β-BiTaO₄, (001) facet, terminated by O over Bi, O, O, Ta and O, from the bulk band edges | HSE06 | CBM depth below vacuum: 2.61 eV
Sc₇Si₂Te₂ in #44, neutral Vac_{Te} defect, 2b site (0, 0.5, 0.76), under Te-rich conditions | r2SCAN | energy of formation with atoms fixed at their unrelaxed positions: 4.16 eV | change in total magnetic moment: 0.6 μ_B
Cd3SiO5 in P4/nmm, N on O's site, site 8i at 0.25 0.56 0.3 | r2SCAN with HSE06 band edges | no. of unpaired e⁻ (charge +1): 2 | no. of unpaired e⁻ (charge 0): 1 | no. of unpaired e⁻ (charge -1): 0.00
Mn₂O(BO₃) in #14, (111̄) facet, terminated by O over OB | r2SCAN+U | γ_surf: 0.78 J/m2
Ba₃YIr₂O₉ in #194, (0001) facet, terminated by BaO₃ over Ir and, on the other side, terminated by Ir over BaO₃ | r2SCAN | avg. surface energy γs: 1.33 J/m2 | average tensile surface stress (τ11 + τ22)/2: -1.1 N/m
Sr₂ScO₃I in #129 | r2SCAN+rVV10 | energy of exfoliation: 16.1 meV/Å² | layer exfoliation energy (ΔE_exf): 19 meV atom⁻¹ | ionization potential (IP) of the isolated layer: 6.84 eV
Ba₂AgSi₃ in #70, N_{Si} defect, 16f site at (0.12, 0.47, 0.12), most favorable growth conditions for the defect | r2SCAN with HSE06 band edges | charge-state +1 formation energy (EF at the VB maximum): 2.18 eV | charge-state 0 formation energy (EF at the VB maximum): 2.34 eV
SrSeO4 in P21/c, O vacancy, site 4e at 0.41 0.22 0.12 | r2SCAN with HSE06 band edges (remark: further charges may be stable) | PL FWHM (300 K, electron capture, initial charge +1): 0.70 eV
BaGeTeO₆ in #149, Sb_{Te} defect | HSE06 (remark: further charges may be stable) | trap level Et − Ev (0/+1): 0.60 eV | trap depth Ec − Et (0/+1): 4.43 eV | trap level Et − Ev (−1/0): 1.25 eV | trap depth Ec − Et (−1/0): 3.77 eV
Mg2Cd3TeS4 in I-4m2, Cd on Mg's site, in the growth that favours it most | r2SCAN+rVV10 with HSE06 band edges | defect formation energy at mid-gap: -0.09 eV
scheelite-type LuVO₄ | r2SCAN with HSE06 band edges (remark: only lower bounds) | p-type pinning energy E_pin(p) − E_VBM: 1.27 eV | n-type doping limit below the CBM: -0.31 eV
Ti3P-type Nb3Si in P42/n, dilute Ga solute | r2SCAN (remark: it replaces Si; with a chemical potential of -1.97 eV for the replaced atom) | solution energy referenced to the solute's elemental chemical potential: -0.90 eV
bixbyite In2O3 in Ia-3, Zr on In's site next to Zr on In's site | HSE06 | binding energy Eb (> 0 is attractive) for (Zr_{In}–Zr_{In})•• formed from Zr_{In}• + Zr_{In}•: -0.27 eV
PrRh3C in Pm-3m, (100) surface, ending in Rh2C over PrRh | r2SCAN | WF: 5.24 eV
SrAl₄O₇ in #15, (001) facet, terminated by O over O and O | r2SCAN | γ_surf: 1.43 J/m2
ordered Mg₀.₂₅Zn₀.₇₅S in #121, Zn_{S} defect, defect formation energy minimized over growth conditions | r2SCAN with HSE06 band edges | defect formation energy at mid-gap: 2.81 eV
AgNi(SO₄)₂ in #148, (101̄4) facet, terminated by O over O and O | r2SCAN | magnetic moment within the atomic spheres of the uppermost Ni atoms: 1.16 μ_B
ZnAs₂ in #96, C_{As} defect, 8b site (0.0, 0.98, 0.87), under growth conditions most favorable to the defect | r2SCAN with HSE06 band edges | defect formation energy at mid-gap: 2.49 eV
graphite (C) in #194, neutral Vac_{C} defect, Wyckoff 2c, x = 1/3, y = 2/3, z = 0.25, C-rich growth | r2SCAN+rVV10 | energy of formation with atoms fixed at their unrelaxed positions: 8.68 eV
Bi2Cu2O2TeS in P4mm, (100) surface, ending in BiCuOTe over BiCuOS, from the bulk band edges | r2SCAN | CBM depth below vacuum: 3.88 eV
YTi₄N₆ in #63, (100) facet, terminated by YTi₄N₆ over YTi₄N₆ | r2SCAN | scalar surface stress ½ Tr f (positive if tensile): 0.9 N/m
HfSiO₄ in #141, Hᵢ-N_{O} | PBE0 | trap level Et − Ev (0/+2): 1.55 eV
Bi₂O₂Se in #15 | r2SCAN+rVV10 | energy of exfoliation: 41.5 meV/Å² | layer exfoliation energy (ΔE_exf): 196 meV atom⁻¹ | exfoliation energy of the unrelaxed monolayer: 50.6 meV/Å²
Mg2Ge0.886Si0.114 in Fm-3m, random alloy | r2SCAN | volume per atom: 21.5 Å3/atom